Calculated properties

Formula	Case	Theory	Remark	Initial-state Bader charge of Ru (no core hole) [e]	Bader charge of Ru with the core hole (hole charge included) [e]	Spread of the Ru 3d5/2 initial-state shifts across like atoms (highest minus lowest) [eV]
bare Ru(0001)	surface Ru atom (bonded to 9 Ru, and to F of the adsorbate; level with the adsorbate-free surface's top heavy atom; one of 7 alike) beside the adsorbed product of the step WF6 → WF5* + F*, coverage 0.99 per nm²	r²SCAN on r²SCAN+rVV10 geometries	the product may have lower forms	0.15	-0.14	0.07